Simulation summary

A free-standing 2D crystal of Sn2ZrSe6 (C2/m, #12) (2L) was studied in PBE+D3(BJ), where its mean nearest-neighbour (NN) spacing equals 2.704 Å, its vertical height h between the lowest and highest atoms equals 9.321 Å and its average spacing between adjacent layers equals 6.083 Å.
A substitutional Cl impurity at the O site (ClO) (next to 1 Fe and 3 In) in FeMnIn2O6 (P-6m2, #187) (16.7% Cl-doped) was studied in HSEsol (remark: not the ground state), where its total magnetization of the cell equals 9.297 μ_B and its maximum site-projected spin moment equals 3.825 μ_B.
A free-standing 2D crystal of Bi5SbTe9 (Cm, #8) (1L) was studied in PET-OMat-S+D3(BJ) (machine-learned potential), where its cleaving energy equals 0.40 J/m2.
Li4I3Cl (Pm-3m) was studied in PBEsol, where its CBM effective mass equals 0.37 m_0.
Within HSEsol, a CuPt-type GaInAs2(11-20) slab (film 8.4 angstroms in thickness) is found to have a conduction band minimum below the vacuum level of 3.87 eV.
A substitutional B impurity at the C site (BC) in Si5C (I-4m2, #119) (1 in every 5 substituted) was studied in MACE-MPA-0 (machine-learned potential) (remark: doubtful: it relaxed to a cell whose proportions differ from the given one's by over 8%), where its substitution energy equals -0.59 eV.
The (10-10) surface of SiGe (R-3m) (3.4 Å film, hydrogen-capped) was studied in PBEsol, where its conduction band minimum below the vacuum level equals 2.94 eV.
Within MACE-MPA-0 (machine-learned potential), SnSi7C8 (Pm, #6) is found to have a K_0 of 201 GPa.
Within LDA, an IrTiO4(010) slab (Cmmm, #65) (film 6.5 angstroms in thickness) is found to have an E_vac − E_F of 6.52 eV.
Within PBE+D3(BJ), Pt2SSe3 (P3m1, #156) is found to have a near-Fermi-level density of states (DOS, window half-width ≈ 0.4 eV) of 0.232 states/eV per atom.
Within SevenNet-0 (machine-learned potential), the (110) surface of B2 FeRh (Pm-3m) (8.4 Å film) is found to have an E_surf of 1.46 J/m2.
Within HSE06@PBE, a ZnSiN2(11-20) slab (R3m, #160) (film 9.2 angstroms in thickness) is found to have a computed bandgap energy of 2.46 eV.